Simulation summary

We ran r2SCAN on a Ga atom (neighbours O at 1.82, 1.84 and 1.88 Å; nearest metal Ga at 2.58 Å; 1.98 Å from the defect) with the most spin in its sphere at an O vacancy (charge +1; the missing O was bonded to 3 Ga; nearest metals Ga at 1.8 Å, Ga at 2.0 Å, Ga at 2.4 Å, Ga at 2.8 Å and Zn at 3.4 Å) in amorphous InGaZnO4 (cooled at 3 K/ps) (remark: not checked against measurements; a learned potential made the glass; this method's Ga and In couplings were 30 to 70% too small in two measured radicals; the isotropic part lacks core polarization; this form is never the stable one in HSE06) and found that its isotropic ⁶⁹Ga hyperfine coupling is 1451 MHz, its principal ⁶⁹Ga hyperfine value (smallest in size) is 1372 MHz, its principal ⁶⁹Ga hyperfine value (middle in size) is 1376 MHz and its principal ⁶⁹Ga hyperfine value (largest in size) is 1604 MHz.

When a Ga atom (neighbours O at 1.89, 1.92 and 2.01 Å; nearest metal Ga at 2.89 Å; 1.85 Å from the defect) with the most spin in its sphere at an O vacancy (charge +1; the missing O was bonded to 2 Ga; nearest metals Ga at 1.9 Å, Ga at 2.9 Å, Ga at 3.1 Å, Ga at 3.4 Å and Ga at 3.5 Å) in a-Ga2O3 is calculated with LAK on r2SCAN geometries (remark: not checked against measurements; a learned potential made the glass; the isotropic part lacks core polarization; this form is never the stable one in HSE06), the isotropic ⁶⁹Ga hyperfine coupling is 4878 MHz, the principal ⁶⁹Ga hyperfine value (smallest in size) is 4792 MHz, the principal ⁶⁹Ga hyperfine value (middle in size) is 4797 MHz and the principal ⁶⁹Ga hyperfine value (largest in size) is 5046 MHz.